First-principles data

Within PBE+D3(BJ), bismuth telluride (R-3m) (-1% (0001) biaxial strain) is found to have an out-of-plane strain normal to (0001) of 1.070 %.
Within DFT-PBE, Fe4Ta2O9 (P-3c1) (-0.75% biaxial strain in the (0001) plane) is found to have an out-of-plane strain normal to (0001) of 0.781 %.
Within DFT-PBEsol, Rb4PtPdC4 (P-3m1) (-3% (0001) biaxial strain) is found to have an out-of-plane strain normal to (0001) of 0.232 %.
Within DFT (LDA), ZrTiN2 (R-3m) (-1% (0001) biaxial strain) is found to have an out-of-plane strain normal to (0001) of 0.870 %.
bismuth ferrite (R3c) (+1% (0001) biaxial strain) was studied in DFT-PBEsol (remark: not the ground state), where its out-of-plane strain normal to (0001) equals -0.991 %.
Within DFT-PBEsol, Yb2RbTlS2Se2 (R3m) (-1.2% (0001) biaxial strain) is found to have an out-of-plane strain normal to (0001) of 1.104 %.
Ga7N2P5 (R3m) (+1% (0001) biaxial strain) was studied in DFT-PBEsol, where its out-of-plane strain normal to (0001) equals -0.462 %.
wurtzite gallium nitride (+1% (0001) biaxial strain) was studied in DFT-PBEsol, where its out-of-plane strain normal to (0001) equals -0.476 %.
Mg5Zn3O8 (R3m) (+0.5% biaxial strain in the (0001) plane) was studied in DFT-PBE, where its out-of-plane strain normal to (0001) equals -0.201 %.
ZrTa2C3 (P-3m1) (+3.6% (0001) biaxial strain) was studied in DFT-r2SCAN, where its out-of-plane strain normal to (0001) equals -2.162 %.
Within DFT-PBEsol, PZT 50/50 (R3m) (+1.6% (0001) biaxial strain) is found to have an out-of-plane strain normal to (0001) of -1.218 %.
C14 Laves phase TiFe2 (P63/mmc) (-3% (0001) biaxial strain) was studied in DFT-PBEsol, where its out-of-plane strain normal to (0001) equals 2.663 %.
Within DFT-PBEsol, La2ScAlO6 (R-3) (+0.8% (0001) biaxial strain) is found to have an out-of-plane strain normal to (0001) of -0.535 %.
Within DFT-PBEsol, ZrNb4C2N3 (R3m) (+1.6% biaxial strain in the (0001) plane) is found to have an out-of-plane strain normal to (0001) of -1.517 %.
Within DFT-PBE, NaLiNb2O6 (R3) (+1% (0001) biaxial strain) is found to have an out-of-plane strain normal to (0001) of -0.490 %.
ScInN2 (R-3m) (-2% (0001) biaxial strain) was studied in DFT-PBEsol, where its out-of-plane strain normal to (0001) equals 1.154 %.